First-principles data

Task: estimate the EAM (force field) result for PtNiCu (P3m1, No. 156).
Answer: polycrystalline shear modulus in the Voigt-Reuss-Hill approximation 51.23 GPa, Young's modulus E in the Hill approximation 139.3 GPa, C11 259.5 GPa, C12 139.7 GPa, C13 109.5 GPa and C33 251.1 GPa

Task: estimate the PET-OMat-S (machine-learned potential) result for NbMoNi6 (P2_1/m, No. 11) ((2+2) SL).
Answer: polycrystalline shear modulus in the Voigt-Reuss-Hill approximation 88.33 GPa, Young's modulus E in the Hill approximation 233.6 GPa, Hill-averaged Poisson ratio 0.322, polycrystalline longitudinal elastic wave velocity vl 6.017 km s⁻¹, speed of sound (shear waves, polycrystal) 3.082 km s⁻¹ and Debye temperature ΘD from the average sound velocity 448.0 K